{"formula": "bare Mo(110)", "case": "bis(dimethylamino)dimethylsilane adsorbed, 1.12 nm² cell", "xc": "r2SCAN+rVV10", "remark": "crowded by its periodic images", "shortest distance from the molecule's N to the surface's Mo [Å]": 2.25, "shortest distance from the molecule's Si to the surface's Mo [Å]": 2.76, "shortest distance from the molecule's C to the surface's Mo [Å]": 2.63, "elongation of the molecule's most stretched Si-N bond on adsorption [%]": 16, "net Bader charge of the adsorbed molecule [e]": -0.75}